monoclinic Cd2 Cs2 Po2 S1 (C2/m), ε = +3% along [001], all other strain components zero
functional: r2SCAN
theoretical band gap: 1.4 eV

tetragonal Al1 As1 B2 P2 (I-4m2)
functional: r2SCAN
theoretical band gap: 0.9 eV

SnPbGeSi (I212121)
functional: HSE06
theoretical band gap: 0.0 eV

A15 Ta<sub>3</sub>Sn, -3.6% (001) biaxial strain, out-of-plane dimension fixed
functional: PBEsol
theoretical band gap: 0.0 eV
observed: unstrained Ta3Sn (A15, Pm-3n): band gap 0 eV (a metal, no gap)

MgZnSe2 (P3m1)
functional: HSE06
theoretical band gap: 2.8 eV

half-Heusler TiPtGe (F-43m), under 15 GPa pressure
functional: HSE06
theoretical band gap: 1.8 eV

C54 TiSi<sub>2</sub>, biaxially strained by -0.8% in the (100) plane
functional: HSEsol
theoretical band gap: 0.0 eV
observed: unstrained TiSi2 (face-centred orthorhombic, Fddd): band gap 0 eV (a metal, no gap)

chalcopyrite AgAlS<sub>2</sub>, under 1 GPa pressure
functional: HSE06
theoretical band gap: 2.9 eV
observed: AgAlS2 (chalcopyrite, I-42d) at ambient pressure: band gap 3.13 eV

hexagonal B2 Ba1 Rh3 (P6/mmm), biaxially strained by +1% in the (0001) plane
functional: PBEsol
theoretical band gap: 0.0 eV

GeSiO4 (Cmmm), -1% biaxial strain in the (001) plane
functional: HSE06
theoretical band gap: 5.4 eV

tetragonal Cu3 La1 Si1 (P4mm)
functional: HSE06
theoretical band gap: 0.0 eV

tetragonal Bi1 Ti1 Zn1 (I4/mmm), +3.6% [110]/[001] shear strain
functional: HSE06
theoretical band gap: 0.0 eV

BaPdAu2 (R-3m)
functional: HSE06
theoretical band gap: 0.0 eV

ZrAs2O6F2 (P-3m1), at 8 GPa
functional: evGW@r2SCAN
theoretical band gap: 7.3 eV

Hf2IrAg (P4/mmm)
functional: HSE06
theoretical band gap: 0.0 eV

monoclinic Cl1 F1 Lu1 O6 S2 Sc1 (Pm)
functional: r2SCAN
theoretical band gap: 3.7 eV